MS-B86bl predicts that substitutional Rh on the Ir site (Rh_Ir) in Ir1 Pt1 (P4/nmm) (1/16 substitution) (remark: doubtful: the average over energy may be far from the value at the Fermi level itself, and can even change the other way) has a density of electronic states g(E) within roughly 0.4 eV on either side of the Fermi level of 1.138 states/eV per atom.

r²SCAN gives Ni substituting for Cu (site 2 of 3) in ScCu2InO4 (C2/m) (1 in 8) a cell spin magnetic moment of 1 μ_B and a largest local spin magnetic moment μ_spin of 0.964 μ_B.